| crystal | space group | case | method | result |
|---|---|---|---|---|
| CGe<sub>3</sub>Si<sub>2</sub>Sn<sub>2</sub> | Amm2, No. 38 | +1.5% [010] uniaxial strain, lateral dimensions fixed | LDA | density of electronic states g(E) within roughly 0.2 eV on either side of the Fermi level 0.123 states/eV per atom |
| Bi2Te3 | - | sheet, +2% uniaxial strain along a shortest lattice vector | HSE06@PBE | calculated E<sub>g</sub> 1.3 eV |